- BaHg$_2$Ga$_3$ (space group P6/mmm, no. 191): HSE12s N(E) within ~0.4 eV of E$_F$ 0.361 states/eV per atom
- Ca$_2$La$_2$Ir (space group P2/m, no. 10): HSE06 hybrid DFT N(E) within ~0.4 eV of E$_F$ 0.718 states/eV per atom
- TiTaC (space group R3m, no. 160): DFT (PBEsol) N(E) within ~0.4 eV of E$_F$ 0.657 states/eV per atom
- TaMo3C2N2 (space group P-6m2), Cl substituting for C, 1 in 8: HSE06 hybrid DFT N(E) within ~0.4 eV of E$_F$ 0.211 states/eV per atom
- Ba$_3$SrMg$_8$ (space group R3m, no. 160), Sn substituting for Mg (Sn$_{Mg}$) (site 4 of 4), 1 in 32: HSE06 hybrid DFT N(E) within ~0.4 eV of E$_F$ 0.714 states/eV per atom
- TiNi$_7$ (space group P$\bar{6}$m2, no. 187): DFT (PBEsol) N(E) within ~0.4 eV of E$_F$ 1.387 states/eV per atom, spin polarisation of the electronic states near the Fermi level -23.41 %, maximum spin magnetic moment on a single atom 0.364 μB
- InTe (space group Fm-3m), As substituting for In, 1 in 27: rMS-RPBEl N(E) within ~0.4 eV of E$_F$ 0.473 states/eV per atom
- TaZnAl$_2$ (space group P4/mmm, no. 123), Mo substituting for Ta (Mo$_{Ta}$), 1 in 8: HISS N(E) within ~0.4 eV of E$_F$ 0.324 states/eV per atom
- Sc2Pt5Ge (space group Pbam), Au substituting for Pt (site 2 of 3), 10% Au: DFT (PBEsol) N(E) within ~0.4 eV of E$_F$ 0.481 states/eV per atom
- Au5Sn (space group R32), Rh substituting for Sn, 1 in 4: SG4 N(E) within ~0.4 eV of E$_F$ 0.381 states/eV per atom
- MnIr2Al3 (space group P4/mmm), Hg substituting for Al (8-fold site), 1 in 12: HSEsol N(E) within ~0.4 eV of E$_F$ 0.266 states/eV per atom, spin polarisation of the electronic states near the Fermi level -46.28 %, total spin moment m$_s$ of the cell 13.69 μB, maximum spin magnetic moment on a single atom 3.686 μB
- Mg4Pd5Au4 (space group C2/m), Hg substituting for Au (site 1 of 2), 25% Hg: HSE06 hybrid DFT N(E) within ~0.4 eV of E$_F$ 0.268 states/eV per atom